First-principles data

HSE06 run on rubidium potassium cadmium phosphide Rb2K2CdP2 in R-3m finished: calculated smallest direct gap = 1.493 eV, hole mass (harmonic mean over directions) = 1.828 m_e
HSE06 run on Mg2ZnS2Se in Cmc21 finished: calculated smallest direct gap = 3.780 eV
r2SCAN run on Ba4P2O(110) surface in Cmce, 13.0 Å film finished: calculated smallest direct gap = 1.227 eV
HSE06 run on sodium aluminum selenide NaAlSe2 in C2/m, (001)-oriented surface, 11.3 Å film finished: calculated smallest direct gap = 3.711 eV
HISS run on potassium cadmium fluoride KCd2F5 in Immm, (100)-oriented surface, 5.2 Å film finished: calculated smallest direct gap = 5.756 eV
HSE06 run on Zn2Pb3S2Te3(010) surface in Cm, 6.1 Å film finished: calculated smallest direct gap = 0.915 eV
HISS run on TiSiO4(010) surface in P21/c, 8.8 Å film finished: calculated smallest direct gap = 4.832 eV
HISS run on cesium vanadium selenide CsVSe3 in C2221, (110)-oriented surface, 6.5 Å film finished: calculated smallest direct gap = 0.270 eV